Computed values

Within r2SCAN with semicore states, an O atom (bonded to 3 In at 2.07 to 2.16 Å) in amorphous InGaZnO4 of low density (4.75 g/cm³) (defect-free, quenched sample 8) (remark: such values missed their lab check; a learned potential made the glass) is found to have a nuclear quadrupole coupling constant C_Q of ¹⁷O of 3.98 MHz.